Computed values

formula, space group, system, theory, calculated band gap [eV]
cubic CuNiTe, No. 216, P = 10 GPa, MS2, 0.00
trigonal Cr2WO8, No. 164, keeping the WMo2O8 lattice, HSE06, 0.00
monoclinic Al2InScN4, No. 10, -, M06, 3.84
orthorhombic AlInCuZr, No. 47, -, HSE12s, 0.00
rhombohedral Al4Ga3InP8, No. 160, -, AM05, 1.17
trigonal MgGeSnS3, No. 156, -, HSE06, 0.65
tetragonal W2P, No. 140, -, HSE06, 0.00
cubic TaCsN2, No. 227, keeping the CsVN2 lattice, N12-SX, 4.06
orthorhombic ZnCuHfMg, No. 44, -, HSE06, 0.00
rhombohedral ZrBi2SrO6, No. 146, P = 4 GPa, HSE06, 4.16
triclinic Tl2MgCaBr5Cl, No. 1, -, GW (G0W0 from PBEsol), 5.37
tetragonal CuCdLa2, No. 123, keeping the La2AgCu lattice, HSE06, 0.00
tetragonal PdNiCo4Y6, No. 139, "+2.4% [100] uniaxial strain, lateral dimensions fixed", HSE06, 0.00
tetragonal GaInYSc, No. 99, -, r2SCAN, 0.00
tetragonal CdTl2GeS4, No. 121, -, SCAN+rVV10, 1.12
tetragonal MoWNbTa, No. 99, -, r2SCAN+SOC, 0.00